Computed values

## AlAs(001) contacted by PtSn
r²SCAN with HSE06 band edges results
remark: this method failed its lab check
electron barrier: 0.97 eV
hole barrier: 1.02 eV

## Cu(100) contact to HfO2(010) (Pbca)
r²SCAN+rVV10 with HSE06 band edges results
remark: this method failed a lab check: a barrier's change between two metals on one substrate
electron barrier: 1.81 eV
hole barrier: 4.20 eV